[r2SCAN+rVV10] In-doped wurtzite ZnO with In on 12.5% of cation sites and charge-compensating vacancies on 6.25% of cation sites, zero pressure, one Zn39In6O48 SQS: mean Bader charge of In = 1.86 e